| Crystal | Symmetry | Case | Method | Remark | Result | experimental value |
|---|---|---|---|---|---|---|
| zincblende ZnPo (100) | - | - | r²SCAN+rVV10 | - | surface energy 0.43 J m⁻² | - |
| 3R-NbS2 | - | - | DFT-r2SCAN | - | transport spin polarization (negative if minority spins dominate) 0.00 %; smallest principal plasma frequency 0.56 eV; maximum plasma frequency over all directions 3.49 eV; ρ × λ 16.3 10⁻¹⁶ Ω m²; resistivity × electron MFP, best axis 11.0 10⁻¹⁶ Ω m²; product of bulk resistivity and mean free path along the least favourable axis 363.5 10⁻¹⁶ Ω m² | - |
| MgZr2N3 (magnesium zirconium nitride) | Immm | - | DFT-r2SCAN | - | optical transmission window width above the lowest-energy plasmon 0.68 eV; hyperbolic window width ΔE 0.74 eV; CIELAB chroma 26; CIE 1976 lightness (L*) 52; a* (+ red, − green) 26; b* value 6 | - |
| BeCdAs4 (beryllium cadmium arsenide) | F222 | (110)-oriented surface | r²SCAN+rVV10 | - | surface energy 0.76 J m⁻² | - |
| Tl2BaTe2 (thallium barium telluride) | R-3m | - | HSE06 with spin-orbit coupling where it matters, over all directions | - | electron effective mass m* 0.41 m₀ | - |
| Ca4VO5 (calcium vanadium oxide) | I4/m | - | r²SCAN+U | - | cell volume per atom 12.9 Å^3/atom | - |
| MgSnSb2 | I-42d | carriers: electrons | PBEsol, with HSE06's band energies | - | percentage of n-type resistivity due to acoustic-phonon scattering, rounded to the nearest 5% 5 %; m*_DOS (electrons, HSE06 bands) 0.48 m₀ | - |
| Ge2SiTe3 | P3m1 | - | r²SCAN+rVV10 | - | net magnetization 0.00 μB/atom | - |
| Ti4NbN4 (titanium niobium nitride) | I4/m | - | DFT-r2SCAN | - | cell volume per atom 10.7 Å^3/atom | - |
| LiTbMgWN4 | Pc | - | DFT-r2SCAN | - | max. thickness-shear k² 69.5 % | - |
| GeO2 | I4/m | - | B3LYP | - | ΔHf -1.59 eV atom⁻¹ | GeO2 (hexagonal, P3121): formation enthalpy = -552.3 kJ/mol (298 K) |
| Sr3LaP3 (strontium lanthanum phosphide) | R3c | - | r²SCAN+rVV10 | without LO-TO splitting | highest-frequency Γ mode without LO–TO splitting 276 cm^-1 | - |
| BaYInWO6 | R3m | - | G₀W₀@r²SCAN | - | calculated G0W0 direct quasiparticle gap 3.13 eV | - |
| CsSiCl3 | R3m | - | r²SCAN+rVV10 | - | net magnetization 0.00 μB/atom | - |
| InNbO3 (indium niobium oxide) | R-3 | - | r²SCAN+rVV10 | - | shear modulus 22 GPa; tensile modulus 55 GPa | - |
| Al4As2S3 | Cc | wavelength: 266, thickness: 1200, diameter: 40, bias: 3, gap: HSE06, bands: semilocal | AMSET (on r²SCAN's bands) | - | μe in the photodiode 147.0 cm²/(V s); hole mobility in the photodiode 15.5 cm²/(V s) | - |